Simulation summary

the gas-phase dissociation SiMe2(iPr)⁺ → SiMe2⁺ + iPr was studied in ωB97M-V//ωB97X-D3(BJ) (remark: not checked against measurements), where its fragmentation energy at 0 K equals 4.02 eV.